r2SCAN+rVV10 predicts that the reaction Si-CH3 + HCl → Si-Cl + CH4 of one molecule with one Si-CH3 bond in amorphous SiC:H dielectric whose H atomic fraction is 42% (represented by Si$_{40}$C$_{44}$H$_{60}$) (at one 1.87 Å bond picked for a low transition state, with the attacked Si bonded to 1 H and 3 C, and the leaving C to 3 H and 1 Si at angles of 107°, 112° and 114° to the bond, in the product) (remark: the glass is a bond-switching model) has a r(Si_attacked–Cl_molecule) of 2.09 Å.